Simulation summary

Task: estimate the BLYP result for TaNbO5 (Pmc21).
Answer: mean electron mass 0.75 electron masses